Simulation summary

According to r2SCAN ΔSCF on r2SCAN+rVV10 geometries, an Al atom (in C2H6Al; bonded to 2 C, and to 2 O of the surface) of the adsorbed product of the step O-H* + AlMe3 → O-AlMe2* + CH4 on hydroxylated α-Al<sub>2</sub>O<sub>3</sub>(0001) (15.3 bridging OH/nm²) (surface coverage 0.73 nm⁻²) (remark: not checked against measurements; the product may have lower forms) has an E<sub>B</sub>(Al 2p3/2) − E<sub>B</sub>(Al 2p3/2, Al bonded to 3 C in gaseous AlMe3) of -2.48 eV, an initial-state part of the Al 2p3/2 shift (relative to Al bonded to 3 C in gaseous AlMe3) of -1.46 eV and a final-state (screening) part of the Al 2p3/2 shift (relative to Al bonded to 3 C in gaseous AlMe3) of -1.02 eV.